Calculated properties

r²SCAN+rVV10 with HSE06 band edges predicts that single-layer BiOBr on a NbN(100) electrode (remark: this method failed a lab check: a barrier's change between two contacts, against spectra) has a hole barrier height of 3.85 eV.
r²SCAN with HSE06 band edges gives a NiRe gate electrode on amorphous SiO2 (remark: a learned potential made the glass; doubtful) a hole barrier height of 5.015 eV.
r²SCAN with hybrid band edges predicts that an amorphous Tm0.8Al0.2O1.09N0.27/GaN stack (remark: a learned potential made the glass; 4f levels left out) has a valence band offset (barrier for holes) of -0.268 eV.
r²SCAN with hybrid band edges predicts that an amorphous Hf0.2Ti0.8O2/GaN stack (remark: a learned potential made the glass) has a valence band offset (barrier for holes) of 0.816 eV.
r²SCAN with HSE06 band edges gives a crystalline Mo gate electrode on amorphous HfSiO4, with 7 O/nm² at the interface (remark: a learned potential made the glass; doubtful) a hole barrier height of 3.545 eV.
r²SCAN with HSE06 band edges predicts that a BiW gate electrode on amorphous HfO2 (remark: a learned potential made the glass; doubtful) has a hole barrier height of 3.678 eV.
r²SCAN with HSE06 band edges predicts that a Hf3Zr gate electrode on amorphous ZrO2 (remark: a learned potential made the glass; doubtful) has a hole barrier height of 4.205 eV.
r²SCAN with hybrid band edges predicts that an amorphous Ba0.7Ta0.3O1.45/4H-SiC stack (remark: a learned potential made the glass) has a valence band offset (barrier for holes) of 2.017 eV.